NaIn2NpCl6 (C2/m); r2SCAN+rVV10; site moments (Np): 3.66 μB